Calculated properties

Task: estimate the rev-vdW-DF2 result for the reaction SiH4* → SiH3* + H* on Co/Si-terminated CoSi(100) precovered with 3.2 Me-amd per nm² (1.56 nm² cell, Me-amd: N,N'-dimethylacetamidinate) (remark: the layer has a lower arrangement that the search missed).
Answer: r(Si···H) of the scissile bond in the transition structure 2.52 Å, ν‡ (magnitude of the imaginary frequency, fixed slab) 341 cm⁻¹, net atomic Bader charges summed over the adsorbate in the transition state -0.31 e and ΔE_ZPE‡ for the forward reaction -0.06 eV

Task: estimate the rev-vdW-DF2 result for the reaction SiH3Cl* → SiH2Cl* + H* on Si-terminated CoSi2(111) precovered with 1.8 PF3 per nm² (1.12 nm² cell) (remark: the saddle is mainly another motion than the bond's breaking; DFT didn't follow the whole path).
Answer: r(Si···H) of the scissile bond in the transition structure 1.55 Å, ν‡ (magnitude of the imaginary frequency, fixed slab) 90 cm⁻¹, net atomic Bader charges summed over the adsorbate in the transition state 0.03 e and ΔE_ZPE‡ for the forward reaction -0.06 eV

Q: What does rev-vdW-DF2 give for SiH2I2* dissociation to SiHI2* and H* on the Ni/Si-terminated NiSi(111) surface at a preadsorbed I coverage of 5.2 nm⁻² (supercell area of 1.16 nm²) (remark: the layer rearranges into a higher form than its reference, and a lower one may exist)?
A: The r(Si···H) of the scissile bond in the transition structure is 1.72 Å, the ν‡ (magnitude of the imaginary frequency, fixed slab) is 93 cm⁻¹, the net atomic Bader charges summed over the adsorbate in the transition state is -0.08 e and the ΔE_ZPE‡ for the forward reaction is -0.07 eV.

Task: estimate the rev-vdW-DF2 result for SiH3CH3* → SiH2CH3* + H* on Ru/Si-terminated RuSi(110) (CsCl-type) with 14.4 Si per nm² already adsorbed (supercell area of 0.97 nm²).
Answer: r(Si···H) of the scissile bond in the transition structure 1.67 Å, ν‡ (magnitude of the imaginary frequency, fixed slab) 266 cm⁻¹, net atomic Bader charges summed over the adsorbate in the transition state -0.24 e and ΔE_ZPE‡ for the forward reaction -0.06 eV

Task: estimate the rev-vdW-DF2 result for the elementary step SiH2I2* → SiHI2* + H* on the Si termination of Mo3Si(110) at 5.9 nm⁻² I precoverage (supercell area of 1.35 nm²) (remark: the layer rearranges into a higher form than its reference, and a lower one may exist).
Answer: r(Si···H) of the scissile bond in the transition structure 2.81 Å, ν‡ (magnitude of the imaginary frequency, fixed slab) 247 cm⁻¹, net atomic Bader charges summed over the adsorbate in the transition state -0.74 e and ΔE_ZPE‡ for the forward reaction -0.06 eV

Q: What does rev-vdW-DF2 give for the dissociation of adsorbed SiH3F into adsorbed SiH2F and adsorbed H on the Si-terminated (021) surface of ZrSi2 (c < a < b setting) (remark: the barrier may be too low, as DFT didn't follow the whole path)?
A: The r(Si···H) of the scissile bond in the transition structure is 1.73 Å, the ν‡ (magnitude of the imaginary frequency, fixed slab) is 264 cm⁻¹, the net atomic Bader charges summed over the adsorbate in the transition state is -0.34 e and the ΔE_ZPE‡ for the forward reaction is -0.07 eV.